CaMg₅N₂Bi₂ (I4/mmm) was studied in PET-OMAD-S (machine-learned potential) (remark: doubtful: the cell and its end members may not have kept one structure), where its mixing enthalpy with respect to Pm-3m Ca₃NBi and Pm-3m Mg₃NBi equals 3.272 meV per atom.